Simulation summary

a single Mn adatom on Cu(100) under 3% of biaxial compression
functional: RPBE
remark: the same calculation in r2SCAN+rVV10 missed its lab check on metal adatoms
ΔE$_{ads}$ from the free atom (negative = exothermic): -2.179 eV

shorted FeCAP made of (001)-oriented Pca21 Hf$_{0.5}$Zr$_{0.5}$O$_{2}$ and (111)-oriented, titanium-terminated TiN electrodes, 8 cation planes thick, ordered alloy, rock-salt TiN strained to fit the film, abrupt single-domain model, polarization counted from cubic fluorite, polarized from bottom to top, with one added H atom between cation planes 3 and 4 from the bottom, one per 79 Å², neutral cell, planes counted from the interface that the polarization points away from
functional: r2SCAN+rVV10
remark: not checked against measurements; the film became distorted at an interface
energy shift of the bands in cation layer 7 upon defect formation (E$_{F}$ set to zero): -0.05 eV
energy shift of the bands in cation layer 8 upon defect formation (E$_{F}$ set to zero): -0.01 eV

MoCl5 adsorbed on bare Pd(111), coverage 0.95 per nm², intact
functional: r2SCAN+rVV10
shortest bond length between an Mo atom of the adsorbate and an Pd atom of the surface: 2.68 angstrom
shortest bond length between an Cl atom of the adsorbate and an Pd atom of the surface: 2.38 angstrom
largest Δd(Mo-Cl) on adsorption: 0.248 angstrom

aqueous cleavage of the Si-As bond of SiH2(OH)-AsH2 (a cluster model of arsenic-doped silicon) by F⁻ with NH4⁺, reactants plus 3 explicit H2O, preformed etchant complex conc. 1 M, associative mechanism
functional: ωB97M-V/SMD//B3LYP-D4
remark: this method missed its lab check
E$_{el}$(reactant complex) − E$_{el}$(separated reactants): -43.7 kJ/mol
relative electronic energy of TS1 (Si–F bond forming, separated reactants = 0): -21.0 kJ/mol
ΔE$_{elec}$ of the first intermediate (adduct) vs. separated reactants: -33.8 kJ/mol
ΔE(TS2, Si–As cleavage) relative to separated reactants: -26.5 kJ/mol
ΔE$_{elec}$ of INT2 (bond broken, new group on the center) vs. separated reactants: -31.0 kJ/mol
relative electronic energy of TS3 (H transfer, separated reactants set to zero): -16.3 kJ/mol

InSb (F$\bar{4}$3m, no. 216), sheared along [$\bar{1}$$\bar{1}$2] on (111), cell otherwise free to relax
functional: r2SCAN
change in volume when sheared to 1.4% strain: 0.0 %
change in volume when sheared to 3.5% strain: 0.0 %
change in volume when sheared to 7% strain: -0.1 %
change in volume when sheared to 10.5% strain: -0.2 %
change in volume when sheared to 14% strain: -0.3 %
change in volume when sheared to 17.5% strain: -0.4 %

Zr substituting for Al at the Σ5 (310)[001] symmetric tilt grain boundary in θ-CuAl$_{2}$, solute swapped for an Al atom 2.2 Å from the plane of the boundary, one per 0.91 nm² of boundary area
functional: r2SCAN
remark: not checked against measurements
segregation energy from substitutional solution in the CuAl$_{2}$ bulk (negative when the solute is bound): 0.08 eV

(0001)-oriented α-Al$_{2}$O$_{3}$ with a hydroxylated surface (15.3 bridging OH sites/nm²), band of the antisymmetric C-H stretch of CH3 bonded to C (4 modes per cell) at the reacting site after the step Ru(dmbd)(CO)3 → Ru(dmbd)(CO)2* + CO (dmbd = 2,3-dimethylbutadiene), in-plane cell area of 1.4 nm²
functional: PBEsol
remark: such values missed their lab check in r2SCAN+rVV10; the product may have lower forms
intensity-weighted mean harmonic frequency: 3050 1/cm

α-cristobalite SiO2(101) with 4.9 single silanols per nm², band of the antisymmetric N-C stretch of CH3 bonded to N (mixed with the rock of CH3 bonded to N; 3 modes per cell) at the reacting site before the step O-Mo(NMe2)3* → O-MoH(NMe2)2* + MeN=CH2 (earlier: Mo(NMe2)4 binds at O-H and loses NMe2 as HNMe2), 1.6 nm² cell
functional: PBEsol
remark: not checked against measurements; rough, from few k-points
integrated IR absorption intensity per cell, summed over both in-plane polarisations: 75 km/mol